Q: What does HSE06 hybrid DFT give for niobium cobalt germanide (NbCoGe) [No. 186]?
A: The D(E) averaged from about 0.2 eV below to about 0.2 eV above EF is 0.216 states/eV per atom, the modulus of rigidity (Hill average) is 104.7 GPa, the Young's modulus E in the Hill approximation is 266.1 GPa, the C11 is 364.3 GPa, the C12 is 155.1 GPa and the C13 is 119.9 GPa.

Q: What does HSE12+SOC give for Nb2CSi [Pmm2] (on the lattice of W2CSi)?
A: The D(E) averaged from about 0.2 eV below to about 0.2 eV above EF is 0.443 states/eV per atom and the Fermi velocity averaged over the Fermi surface is 4.084 10⁵ m/s.